DFT results

Compound	Case	Functional	Remark	O K-edge XANES onset-energy shift relative to the defect-free host at the same atom, averaged over the 11 sites coordinated by 3 In [eV]	Mean shift of the O K-edge absorption onset for the 3 sites coordinated by 1 In and 1 Ga, relative to the same atom in the defect-free structure [eV]	Mean shift of the O K-edge absorption onset for the 7 sites coordinated by 1 In and 2 Ga, relative to the same atom in the defect-free structure [eV]	Defect-induced shift of the O K-edge XANES centroid for the same atom (mean of 33 sites) [eV]	O K-edge absorption centroid shift relative to the same atom without the defect, minimum over 33 sites [eV]	Defect-induced shift of the O K-edge XAS centroid for the same atom (highest of 33 sites) [eV]
amorphous indium gallium oxide with an atomic In:Ga ratio of 2:1	hydroxyl's O at interstitial H (charge +1)	LAK with a full core hole on r2SCAN geometries	such values missed their lab check; a learned potential made the glass; some sites include a lasting rearrangement of the glass	2.13	1.74	1.82	0.93	0.30	1.47